{"formula": "Zn3SnSeTe3", "sg": "R3m", "xc": "DFT-r2SCAN", "calculated band gap [eV]": 0.00}